Formula, Case, Method, Remark, C_Q(¹⁷O) [MHz]
amorphous InGaZnO4 cooled from the melt at 270 K/ps, "O atom (bonded to 2 In, 1 Ga and 1 Zn at 1.86 to 2.42 Å), defect-free, quenched sample 7", HSE06 on r²SCAN geometries, such values missed their lab check; a learned potential made the glass, 3.67